Ru (Fm3̄m, no. 225), slip by 1/6[11-2] on (111) by RPBE on r2SCAN geometries (remark: not checked against measurements) => γus (normal relaxation only) 509 mJ/m², generalised stacking fault energy at complete slip, with relaxation restricted to the normal direction -534 mJ/m²
amorphous InGaZnO₄, In atom (bonded to 5 O; to 6 O without the defect; 2.41 Å from the defect) at interstitial H (charge -1; as a hydroxyl; nearest metals Ga at 2.3 Å, In at 2.4 Å, Ga at 2.4 Å, Ga at 2.6 Å and In at 3.0 Å) by HSE06 on r2SCAN geometries (remark: such values missed their lab check, which had only other elements; a learned potential made the glass; metals trap two of the electrons, and in HSE06 such forms are almost never as stable as charge +1; includes a lasting rearrangement of the glass) => C_Q(¹¹⁵In) 181 MHz
amorphous indium gallium zinc oxide with an atomic ratio of In:Ga:Zn = 2:1:1, O atom (bonded to 1 In, 1 Ga and 2 Zn at 1.86 to 2.24 Å), quenched structure 2, no defects by HSE06 on r2SCAN geometries (remark: such values missed their lab check; a learned potential made the glass) => ¹⁷O NMR quadrupolar coupling parameter C_Q -2.09 MHz
c-Si, B_Si-Fᵢ associate, lowest-energy configuration for each charge state by DD-r2SCAN => minimum principal component of the elastic dipole tensor for q = 0 (positive = expansive) -7.8 eV, P2 (q = 0), elastic dipole tensor eigenvalue with P1 ≤ P2 ≤ P3 (positive for expansion) -7.2 eV, maximum eigenvalue of the elastic dipole tensor Pij for q = 0 (positive = expansive) 5.7 eV